CoO2 [C2/m] by r²SCAN+U+rVV10 -> exfoliation energy 22.4 meV/Å², exfoliation energy 51 meV/atom, layer ionisation energy 8.69 eV, layer electron affinity 7.14 eV
SiGe, Al interstitial migration, ordered zinc-blende, charge state +1 by RPA+ on r²SCAN's orbitals (remark: At the highest saddle the closed shell isn't the lowest electronic state; If the spin changes on the way, to 2 unpaired electrons, the barrier in r2SCAN could be as low as 1.22 eV; r2SCAN's gap at that k-point is only 0.15 eV in one structure, and the RPA is unsure at small gaps) -> migration barrier (in all three dimensions) 1.22 eV
ZrHfO4 [Pc], Ta–vacancy defect pair (Ta_Hf–V_Zr), an ordered alloy by HSE06 (remark: Ta_Hf–v_Zr can rearrange into a lower defect) -> transition level above valence band (-1/-3) 1.80 eV, transition level below conduction band (-1/-3) 3.78 eV, transition level above valence band (-3/-4) 5.27 eV, transition level below conduction band (-3/-4) 0.32 eV
bixbyite In2O3 [Ia-3], Al–C defect pair (Al_In–C_O) by r2SCAN (remark: the host may rearrange around C_O(+4)) -> binding energy (positive if they attract) (Al_In(0) + C_O(+4) → Al_In–C_O(+4)) 0.75 eV